DFT results

Compound & Symmetry & System & Functional & Remark & Result \\
\hline
hexagonal Mg₄Ir₂GeSi(112̄0) surface & No. 187 & 6.3 Å film & r²SCAN+SOC & doubtful & mean density of states in a window of roughly ±0.2 eV centred on EF 0.487 states/eV per atom \\
hexagonal La₃IrPd₂Sn₃(101̄0) surface & No. 189 & 13.1 Å film & r²SCAN+SOC & - & mean density of states in a window of roughly ±0.2 eV centred on EF 0.417 states/eV per atom \\
Ti2Pt3 & Cmcm & - & PBEsol & - & mean density of states in a window of roughly ±0.2 eV centred on EF 0.653 states/eV per atom; shear modulus (VRH average) 65.65 GPa; E_VRH 178.5 GPa; Voigt-Reuss-Hill Poisson ratio ν_VRH 0.359; longitudinal acoustic velocity (polycrystalline average) 4.493 km/s; transverse acoustic velocity vT in polycrystalline form 2.105 km/s \\
orthorhombic Cu₅Zn₆(001) surface & No. 71 & 11.3 Å film & PBEsol & - & mean density of states in a window of roughly ±0.2 eV centred on EF 0.275 states/eV per atom \\
hexagonal MgB₂ & - & - & rMS-RPBEl & - & mean density of states in a window of roughly ±0.2 eV centred on EF 0.224 states/eV per atom; average Fermi velocity 8.461 10⁵ m/s \\
rhombohedral Fe₂CoNi₄ & No. 160 & - & r2SCAN & - & mean density of states in a window of roughly ±0.2 eV centred on EF 0.934 states/eV per atom; spin polarisation in the vicinity of the Fermi level -70.54 %; maximum spin magnetic moment on a single atom 2.887 Bohr magnetons \\
cubic TiTaFeCo(110) surface & No. 216 & 4.2 Å film & r²SCAN+rVV10 & doubtful & mean density of states in a window of roughly ±0.2 eV centred on EF 0.886 states/eV per atom; spin polarisation in the vicinity of the Fermi level -18.97 %; maximum spin magnetic moment on a single atom 1.515 Bohr magnetons \\
tetragonal TaAu₄(110) surface & No. 139 & 6.2 Å film & HSE06 & - & mean density of states in a window of roughly ±0.2 eV centred on EF 0.391 states/eV per atom \\
tetragonal Ni₂ZrGe₂ & No. 139 & - & r2SCAN & - & mean density of states in a window of roughly ±0.2 eV centred on EF 0.573 states/eV per atom \\
tetragonal PtAl₄Ge(101) surface & No. 123 & 6.9 Å film & BLYP & - & mean density of states in a window of roughly ±0.2 eV centred on EF 0.262 states/eV per atom \\
monoclinic In₂Sb₂Se₃Te₃ & No. 12 & - & r²SCAN+D3(BJ) & - & mean density of states in a window of roughly ±0.2 eV centred on EF 0.323 states/eV per atom \\
monoclinic Pt₂NiCu₃(110) surface & No. 12 & 10.1 Å film & GAM & - & mean density of states in a window of roughly ±0.2 eV centred on EF 0.766 states/eV per atom \\